{"compound": "Ga6P5As", "space_group": "Pmm2", "method": "LAK", "remark": "doubtful: it includes the strain energy of another functional's geometry", "E_f [eV per atom]": -0.6}
{"compound": "Nb2Co5Ni", "space_group": "Cmmm", "method": "DFT-r2SCAN", "E_f [eV per atom]": 0.0}
{"compound": "VCo3Al2", "space_group": "P4/mmm", "method": "r2SCAN+rVV10", "E_f [eV per atom]": -0.4}
{"compound": "HgZn2S3", "space_group": "P63mc", "method": "DFT-HSE06", "E_f [eV per atom]": -0.7}
{"compound": "Mn3PdAs", "space_group": "P-4m2", "method": "DFT-PBEsol", "E_f [eV per atom]": 0.4}
{"compound": "HfIr", "space_group": "P4/mmm", "method": "SCAN", "E_f [eV per atom]": -1.1, "measured": "HfIr (phase not stated): formation enthalpy = -196.1 kJ/mol (crystal structure not reported)"}
{"compound": "Pd5AgS", "space_group": "P4/mmm", "method": "DFT-PBEsol", "E_f [eV per atom]": -0.2}
{"compound": "CsKCa2Sb2", "space_group": "P4mm", "method": "DFT-r2SCAN", "E_f [eV per atom]": -1.0}
{"compound": "PdSnSeS2", "space_group": "C2/m", "method": "rVV10", "E_f [eV per atom]": -0.4}
{"compound": "KMgSb", "space_group": "P63/mmc", "method": "PET-OMat-S (machine-learned potential)", "E_f [eV per atom]": -0.5}
{"compound": "Al6P3AsSb2", "space_group": "P3m1", "method": "PET-OMAD-S (machine-learned potential)", "E_f [eV per atom]": -0.3}
{"compound": "W4Ti2C3Si3", "space_group": "P3m1", "method": "DFT (LDA)", "E_f [eV per atom]": -0.2}
{"compound": "Sr3Ag2Zn2P4", "space_group": "P-3m1", "method": "optB88-vdW", "remark": "doubtful: it includes the strain energy of another functional's geometry", "E_f [eV per atom]": -0.8}
{"compound": "ordered Sc0.6Al0.4N", "space_group": "Immm", "method": "DFT-PBEsol", "E_f [eV per atom]": -1.7}
{"compound": "V3S2", "space_group": "I4/mmm", "method": "DFT-HSE06", "remark": "doubtful: it includes the strain energy of another functional's geometry", "E_f [eV per atom]": -0.8}
{"compound": "Cs2PtP2", "space_group": "Cmcm", "method": "DFT-PBEsol", "E_f [eV per atom]": -0.6}